Calculated properties

## rhombohedral FeF₃ [R-3c]
harmonic phonons (r2SCAN+U, with PBEsol+U's Born charges) results
minimum Γ-point optical phonon frequency using r2SCAN with a Hubbard U correction (imaginary modes negative): 111 cm⁻¹
highest zone-centre mode frequency from r²SCAN+U, neglecting LO–TO splitting: 633 cm⁻¹
minimum phonon frequency over cell-doubling q-points calculated with r2SCAN+U (negative values indicate imaginary modes): 71 cm⁻¹
frequency of the most unstable phonon mode from r²SCAN+U (negative, or 0 if all modes are stable): 0 cm⁻¹
maximum phonon frequency (r2SCAN+U): 661 cm⁻¹
average phonon frequency (r2SCAN+U): 294 cm⁻¹

## ordered ZnSe₀.₂S₀.₈ [I-4m2]
ensemble Monte Carlo (on r2SCAN's valleys corrected by HSE06) results
average electron velocity over the first 50 nm at 100 kV/cm: 2.29 10⁷ cm/s
v_drift (electrons, F = 100 kV/cm): 1.42 10⁷ cm/s

## AgMg₂AlTe₄ [I-42m], bands: r2scan, direction: fastest, kelvin: 300, field: 20, length: 50
Monte Carlo on r2SCAN's valleys results
peak drift velocity vp of electrons: 1.26 10⁷ cm/s
field E at which electron vd reaches 90% of v_max: 23 kV/cm
field E_peak of maximum electron drift velocity: 34 kV/cm
(v_peak − vd(2E_peak))/v_peak for electrons: 21 %
v_drift (electrons, F = 20 kV/cm): 1.03 10⁷ cm/s
average electron energy at 20 kV/cm: 0.071 eV

## Ca₂CuAl₂ [Immm]
r2SCAN results
volume: 23 Å³/atom

## zinc-blende InSb
HSE06 results
calculated smallest direct gap: 0.26 eV
experimental value: band gap 0.17 eV (ZnS type, 298 K)

## Ti₂CN [R-3m]
optB86b-vdW results
volume: 10 Å³/atom

## Pd₃SnH [Pm-3m]
r2SCAN results
volume: 13 Å³/atom

## EuGd3S4 [R-3m]
r2SCAN results
magnetization M: 0.0 μB per atom

## BiZrO₄(001) slab [P-1]
r2SCAN results
surface energy γ: 0.9 J/m²

## Cu₃MgFe₂O₈ [R-3m]
r2SCAN+U results
magnetization M: 0.4 μB per atom

## Ti₂Cu [I4/mmm]
r2SCAN results
density: 5.80 g/cm³
formation energy with respect to competing phases: -21 meV atom⁻¹
crystal binding energy relative to isolated atoms: 4.54 eV/atom
density of states at the Fermi level: 0.45 per eV per atom

## ZnSiAs2 [P-4m2]
r2SCAN+rVV10 results
magnetization M: 0.0 μB per atom

## gamma-MoNi₃
r2SCAN results
root mean square Fermi velocity: 2.94 10⁵ m/s
Drude plasma frequency for E ∥ a: 2.74 eV
plasma frequency for light polarized along b: 5.69 eV
ωp,c: 2.40 eV

## tungstenite (WS₂) [P6₃/mmc]
HSE06, with r2SCAN's spin-orbit correction results
calculated band gap energy Eg of the photodiode material: 1.52 eV

## AgCoF6 [P-1]
r2SCAN results
formation enthalpy: -1.7 eV/atom

## Sc₂SbTe [P6₃/mmc]
r2SCAN+rVV10 results
density: 5.58 g/cm³
formation energy with respect to competing phases: -9 meV atom⁻¹
crystal binding energy relative to isolated atoms: 4.72 eV/atom
density of states at the Fermi level: 0.61 per eV per atom